r2SCAN+U predicts that CaCo2O4 [Pmmn] has a rigidity modulus of 79 GPa and an elastic modulus (E) of 204 GPa.
r2SCAN gives V3C2P [P63/mmc] a rigidity modulus of 158 GPa and an elastic modulus (E) of 392 GPa.
r2SCAN+U predicts that PtVO4 [Pmc21] has a rigidity modulus of 59 GPa and an elastic modulus (E) of 156 GPa.
r2SCAN+rVV10 predicts that AgCuCdAlSe4 [I-4] has a rigidity modulus of 13 GPa and an elastic modulus (E) of 38 GPa.
r2SCAN+rVV10 gives ThBiSb [P4/nmm] a rigidity modulus of 36 GPa and an elastic modulus (E) of 93 GPa.
r2SCAN+rVV10 gives BaCdTe2 [P3m1] a rigidity modulus of 8 GPa and an elastic modulus (E) of 21 GPa.
r2SCAN predicts that YSc4O [Cmcm] has a rigidity modulus of 42 GPa and an elastic modulus (E) of 105 GPa.
r2SCAN+rVV10 gives AgAlTeS [Cc] a rigidity modulus of 18 GPa and an elastic modulus (E) of 49 GPa.